Computed values

clean p(2×2)-reconstructed Si(100) surface with asymmetric dimers, AsH3 adsorbed, simulation cell cross-section 1.18 nm² by r2SCAN+rVV10 → shortest adsorbate–surface As–Si distance (As of the adsorbate, Si of the surface) 2.42 Å